First-principles data

## dysprosium cobalt silicide (DyCoSi$_{2}$) in Cmcm, orthorhombic, (100) surface plane, spin-restricted
r2SCAN meta-GGA results
work function: 4.2 eV

## intermetallic Zr$_{6}$AuIn in Pm$\bar{3}$, cubic, (210) surface plane
r2SCAN meta-GGA results
work function: 3.7 eV

## TaNiB in Cmcm, (010) surface, no spin
r2SCAN meta-GGA results
work function: 5.1 eV

## intermetallic YPd$_{2}$Sn in Fm$\bar{3}$m, cubic, (111) surface plane
r2SCAN meta-GGA results
work function: 4.5 eV

## scandium cobalt gallium boride (Sc$_{2}$Co$_{5}$GaB$_{2}$) in P4/mbm, tetragonal, (201) surface plane, spin-restricted
DFT (PBEsol) results
work function: 4.2 eV

## hcp Sc in P63/mmc, (20-21) surface
r2SCAN meta-GGA results
work function: 3.5 eV
expt.: Sc (hcp, P63/mmc): work function 3.5 eV

## tantalum vanadium boride (Ta$_{2}$VB$_{4}$) in Immm, orthorhombic, (017) surface plane
r2SCAN meta-GGA results
work function: 4.2 eV

## EuGeBr in P$\bar{3}$m1, trigonal, (0001) surface plane
r2SCAN+rVV10 results
work function: 4.5 eV

## calcium nickel germanide (CaNiGe$_{2}$) in Cmcm, orthorhombic, (110) surface plane, spin-restricted
r2SCAN meta-GGA results
work function: 3.2 eV

## intermetallic TiWTc$_{2}$ in Fm$\bar{3}$m, cubic, (210) surface plane
r2SCAN meta-GGA results
work function: 4.2 eV

## RhTe2 in Pa-3, (210) surface
DFT (PBEsol) results
work function: 4.7 eV

## NiAs-type CoSb in P6$_{3}$/mmc, hexagonal, (10$\bar{1}$0) surface plane
r2SCAN+rVV10 results
work function: 4.9 eV

## Mo3Sb7 in Im-3m, (100) surface
r2SCAN meta-GGA results
work function: 4.7 eV

## zirconium nitride (Zr$_{5}$N$_{2}$) in C2/c, monoclinic, (311) surface plane
r2SCAN+rVV10 results
work function: 3.4 eV

## DyFe2Al in P-3m1, (10-10) surface
r2SCAN meta-GGA results
work function: 3.4 eV

## titanium silicide (Ti$_{2}$Si) in I4/mcm, tetragonal, (312) surface plane
r2SCAN meta-GGA results
work function: 3.9 eV

## nickel palladium phosphide (Ni$_{2}$PdP) in Cmcm, orthorhombic, (010) surface plane, spin-restricted
r2SCAN meta-GGA results
work function: 4.6 eV

## yttrium platinum oxide (Y$_{3}$PtO) in Cmcm, orthorhombic, (010) surface plane
r2SCAN+rVV10 results
work function: 3.3 eV

## trigonal Al2PrSi2(0001) surface in P-3m1
DFT (PBEsol) results
work function: 4.3 eV

## intermetallic BaPt$_{2}$Zn$_{9}$ in I4$_{1}$/amd, tetragonal, (210) surface plane
r2SCAN meta-GGA results
work function: 3.6 eV

## Zr3GeSi in Cmmm, (021) surface
r2SCAN meta-GGA results
work function: 4.1 eV

## Fe5Co4 in I4/mmm, (109) surface
r2SCAN meta-GGA results
work function: 4.9 eV

## calcium thorium manganese germanide (CaThMn$_{4}$Ge$_{4}$) in Cmmm, orthorhombic, (201) surface plane
r2SCAN meta-GGA results
work function: 3.8 eV

## Pd2AgGa in P4/mmm, (102) surface
r2SCAN meta-GGA results
work function: 4.7 eV

## manganese cobalt germanide (MnCo$_{3}$Ge$_{2}$) in P$\bar{3}$m1, trigonal, (10$\bar{1}$2) surface plane
r2SCAN meta-GGA results
work function: 4.6 eV

## intermetallic FeAl in P4/mmm, tetragonal, (210) surface plane
r2SCAN meta-GGA results
work function: 4.3 eV

## Hf2GaSb3 in P-4m2, (001) surface
r2SCAN meta-GGA results
work function: 4.8 eV

## rhodium phosphide (Rh$_{2}$P) in Fm$\bar{3}$m, cubic, (331) surface plane
r2SCAN meta-GGA results
work function: 4.7 eV

## Tb3Al in Pm-3m, (221) surface
r2SCAN meta-GGA results
work function: 3.0 eV

## vanadium iron boride (VFe$_{2}$B$_{4}$) in Immm, orthorhombic, (112) surface plane
r2SCAN meta-GGA results
work function: 4.8 eV

## intermetallic Ta$_{8}$W in I4/mmm, tetragonal, (110) surface plane
DFT (PBEsol) results
work function: 4.8 eV

## Ta2B in I4/m, (001) surface
r2SCAN meta-GGA results
work function: 5.2 eV